Calculated properties

formula & space group & case & theory & remark & result \\
\hline
Sc$_3$Cu$_4$Si$_2$ & P$\bar{6}$2m & (10$\bar{1}$0) face, 16.4 Å thick layer & PBEsol & - & E$_{vac}$ − E$_F$ 3.53 eV \\
Ga$_2$O$_3$ (gallium oxide) & R3m & Si$_{\mathrm{Ga}}$ defect (5-fold site), 1 of 14 replaced & LAK & doubtful: it includes the strain energy of another functional's geometry & substitutional energy -0.27 eV \\
Ta$_7$WC$_4$ & Pm & neutral C$_{\mathrm{i}}$ defect, 24-atom simulation cell & HSE06 & - & DOS near E$_F$ (about ±0.4 eV) 0.271 states/eV per atom \\
Y$_2$MnS$_4$ & Cmc2$_1$ & - & vdW-DF2 & not the ground state & maximum atom-resolved spin moment 4.274 μ_B \\